* trigonal Ta$_4$Zr$_2$C$_3$ (No. 157): r2SCAN formation enthalpy -0.7 eV/atom
* tetragonal TaRhNiLi (No. 119): r2SCAN formation enthalpy -0.3 eV/atom
* tetragonal LaPdZnSi$_2$ (No. 119): PET-OMAD-S (machine-learned potential) formation enthalpy -0.8 eV/atom
* YCoSi (P4/nmm): vdW-DF (remark: doubtful: it includes the strain energy of another functional's geometry) formation enthalpy -0.6 eV/atom